Simulation summary

hybrid DFT (HSE06) gives orthorhombic InBNP (Pmc2_1, No. 26) a calculated band gap of 0.00 eV.